Calculated properties

At the r2SCAN level, AuTi<sub>2</sub>C in R-3m, #166 shows a R(450 nm) of 41 %, a R(550 nm) of 44 %, a R(633 nm) of 36 % and a R(650 nm) of 41 %.

According to r2SCAN, La2NiAu3 in Pmm2 has a R(450 nm) of 50 %, a R(550 nm) of 47 %, a R(633 nm) of 52 % and a R(650 nm) of 54 %.

At the r2SCAN+rVV10 level, Bi<sub>2</sub>Cd in I4/mmm, #139 shows a R(450 nm) of 55 %, a R(550 nm) of 74 %, a R(633 nm) of 76 % and a R(650 nm) of 76 %.

At the r2SCAN level, Y4Mg5Ni2 in P2/m shows a R(450 nm) of 52 %, a R(550 nm) of 55 %, a R(633 nm) of 60 % and a R(650 nm) of 62 %.

According to r2SCAN, Cu<sub>2</sub>SbSe<sub>4</sub> in P-42m, #111 has a R(450 nm) of 25 %, a R(550 nm) of 22 %, a R(633 nm) of 26 % and a R(650 nm) of 26 %.

At the r2SCAN level, titanium monotelluride in P6<sub>3</sub>/mmc, #194 shows a R(450 nm) of 31 %, a R(550 nm) of 32 %, a R(633 nm) of 33 % and a R(650 nm) of 34 %.

According to r2SCAN, FeVHf in Imma, #74 has a R(450 nm) of 56 %, a R(550 nm) of 61 %, a R(633 nm) of 63 % and a R(650 nm) of 63 %.

At the r2SCAN level, Cu<sub>3</sub>PdLa<sub>2</sub> in Pmm2, #25 shows a R(450 nm) of 50 %, a R(550 nm) of 45 %, a R(633 nm) of 53 % and a R(650 nm) of 58 %.

At the r2SCAN+rVV10 level, VPtSe5 in Cmcm shows a R(450 nm) of 47 %, a R(550 nm) of 45 %, a R(633 nm) of 44 % and a R(650 nm) of 45 %.

According to r2SCAN, YMgHg2 in Fm-3m has a R(450 nm) of 58 %, a R(550 nm) of 66 %, a R(633 nm) of 67 % and a R(650 nm) of 67 %.

At the r2SCAN level, Ru<sub>3</sub>HfB in Pm-3m, #221 shows a R(450 nm) of 51 %, a R(550 nm) of 43 %, a R(633 nm) of 42 % and a R(650 nm) of 42 %.

According to r2SCAN, Cu<sub>2</sub>La in P6/mmm, #191 has a R(450 nm) of 45 %, a R(550 nm) of 56 %, a R(633 nm) of 78 % and a R(650 nm) of 79 %.

According to r2SCAN+U, brownmillerite Co<sub>2</sub>Sr<sub>2</sub>O<sub>5</sub> in Ima2, #46 has a R(450 nm) of 23 %, a R(550 nm) of 21 %, a R(633 nm) of 18 % and a R(650 nm) of 17 %.

At the r2SCAN level, SnZn<sub>2</sub>SrGe in I4mm, #107 shows a R(450 nm) of 61 %, a R(550 nm) of 52 %, a R(633 nm) of 52 % and a R(650 nm) of 53 %.

At the r2SCAN+rVV10 level, In4I4Br in C2/m shows a R(450 nm) of 27 %, a R(550 nm) of 29 %, a R(633 nm) of 23 % and a R(650 nm) of 22 %.

According to r2SCAN, Ba2RhCuZn6 in Fm-3m has a R(450 nm) of 59 %, a R(550 nm) of 45 %, a R(633 nm) of 44 % and a R(650 nm) of 45 %.

At the r2SCAN level, Al<sub>2</sub>Ti<sub>6</sub>N in I4/mmm, #139 shows a R(450 nm) of 57 %, a R(550 nm) of 49 %, a R(633 nm) of 46 % and a R(650 nm) of 47 %.

At the r2SCAN level, Au<sub>2</sub>Cu<sub>2</sub>Ni in C2/m, #12 shows a R(450 nm) of 57 %, a R(550 nm) of 63 %, a R(633 nm) of 66 % and a R(650 nm) of 66 %.

According to r2SCAN+rVV10, AuBa<sub>3</sub>O in C2/m, #12 has a R(450 nm) of 27 %, a R(550 nm) of 44 %, a R(633 nm) of 44 % and a R(650 nm) of 45 %.

According to r2SCAN, In<sub>5</sub>ZnHf<sub>6</sub> in Cmmm, #65 has a R(450 nm) of 44 %, a R(550 nm) of 46 %, a R(633 nm) of 47 % and a R(650 nm) of 47 %.

At the r2SCAN level, Au<sub>2</sub>Ag<sub>3</sub>Cu<sub>2</sub> in Cmmm, #65 shows a R(450 nm) of 59 %, a R(550 nm) of 68 %, a R(633 nm) of 80 % and a R(650 nm) of 82 %.

At the r2SCAN level, InIr<sub>2</sub>Y<sub>6</sub> in Immm, #71 shows a R(450 nm) of 48 %, a R(550 nm) of 55 %, a R(633 nm) of 53 % and a R(650 nm) of 53 %.

According to r2SCAN, HfZrC in C2/m has a R(450 nm) of 34 %, a R(550 nm) of 44 %, a R(633 nm) of 50 % and a R(650 nm) of 52 %.

According to r2SCAN, CuFe<sub>3</sub>Zr<sub>2</sub> in P6<sub>3</sub>/mmc, #194 has a R(450 nm) of 61 %, a R(550 nm) of 59 %, a R(633 nm) of 60 % and a R(650 nm) of 62 %.

At the r2SCAN level, Rh<sub>3</sub>SrSi<sub>7</sub> in R-3c, #167 shows a R(450 nm) of 51 %, a R(550 nm) of 45 %, a R(633 nm) of 45 % and a R(650 nm) of 46 %.

At the r2SCAN level, Au<sub>4</sub>MgSc<sub>2</sub>Y in R-3m, #166 shows a R(450 nm) of 41 %, a R(550 nm) of 51 %, a R(633 nm) of 59 % and a R(650 nm) of 60 %.

At the r2SCAN level, NbTaSi in Fmmm, #69 shows a R(450 nm) of 53 %, a R(550 nm) of 54 %, a R(633 nm) of 53 % and a R(650 nm) of 53 %.

According to r2SCAN, Zn<sub>2</sub>IrLa in Cmcm, #63 has a R(450 nm) of 49 %, a R(550 nm) of 51 %, a R(633 nm) of 56 % and a R(650 nm) of 57 %.

At the r2SCAN level, GaPt<sub>2</sub>Y<sub>2</sub> in Immm, #71 shows a R(450 nm) of 37 %, a R(550 nm) of 52 %, a R(633 nm) of 58 % and a R(650 nm) of 59 %.

According to r2SCAN, Co<sub>3</sub>TaSc<sub>2</sub> in Cmmm, #65 has a R(450 nm) of 53 %, a R(550 nm) of 49 %, a R(633 nm) of 45 % and a R(650 nm) of 45 %.

According to r2SCAN, Cu<sub>2</sub>Pt<sub>5</sub>W in I4/mmm, #139 has a R(450 nm) of 63 %, a R(550 nm) of 62 %, a R(633 nm) of 65 % and a R(650 nm) of 65 %.

According to r2SCAN, Ti4C2P in Cmcm has a R(450 nm) of 46 %, a R(550 nm) of 44 %, a R(633 nm) of 44 % and a R(650 nm) of 45 %.